First-principles data

When hexagonal YNiZn4 (#187) is calculated with DFT-r2SCAN, the formation energy per atom is -0.38 eV atom⁻¹.